Computed values

According to DFT (PBEsol), ZnRu2V (Immm) has a ΘD (elastic) of 421.3 K.
According to DFT (PBEsol), NaGeP (P6_3mc) has a ΘD (elastic) of 347.7 K.
At the DFT (PBEsol) level, Nb2MoGe6 (C222) shows a ΘD (elastic) of 494.5 K.
At the DFT (PBEsol) level, CrSr2BaF8 (P-1) shows a ΘD (elastic) of 297.8 K.
According to DFT (PBEsol), Ba4GeTeIBr (P2/m) has a ΘD (elastic) of 157.3 K.
According to PET-OMat-S (machine-learned potential), TiCoCuSe4 (Imma) has a ΘD (elastic) of 267.7 K.
According to DFT (PBEsol), BeAg2I4 (I-42m) has a ΘD (elastic) of 120.5 K.
At the MACE-MPA-0 (machine-learned potential) level, ordered In0.5Ga0.5As (P4/mmm) shows a ΘD (elastic) of 256.9 K.
According to DFT (PBEsol), ordered Mg0.5Zn0.5S (Cm) has a ΘD (elastic) of 341.4 K.
According to DFT (PBEsol), NiPt2W (I4/mmm) has a ΘD (elastic) of 362.6 K.
At the PET-OMat-S (machine-learned potential) level, BaSr3Bi2S (I4mm) shows a ΘD (elastic) of 168.3 K.
According to PET-OMAD-S (machine-learned potential), Al4NAsBiSb (Pm) has a ΘD (elastic) of 267.8 K.
According to PET-OMAD-S (machine-learned potential), CaBa2B2Se6 (C2/m) has a ΘD (elastic) of 198.1 K.
At the r2SCAN meta-GGA level, CoW5Ta6 (Immm) shows a ΘD (elastic) of 318.5 K.
According to DFT (PBEsol), TaW3Nb (Fmm2) has a ΘD (elastic) of 331.1 K.
According to PET-OMat-S (machine-learned potential), ordered CuSnAs1.5Sb0.5 (C2) has a ΘD (elastic) of 168.6 K.